Q: What does r²SCAN give for Cr1 Si8 V3 in No. 21 (NSP calculation)?
A: The shear modulus G is 144 GPa and the modulus of elasticity in tension is 346 GPa.